DFT-LDA predicts that CaPdAgGa (space group R3m) (in the CaPdCuGa lattice) has a density of states N(E) averaged over approximately EF ± 0.2 eV of 0.475 states/eV per atom and a mean Fermi velocity ⟨vF⟩ of 7.117 10⁵ m/s. PET-OMAD-S (machine-learned potential) gives Ba2In3Sn (space group Cm) (remark: doubtful: it relaxed to a cell whose proportions differ from the given one's by over 8%) a minimum optical phonon frequency ω_min at the Γ point (imaginary modes negative) of 56.16 cm^-1.